We ran DFT-PBEsol on Sc3AlO6 (R-3) and found that its θ_D from the mean sound velocity is 719.5 K.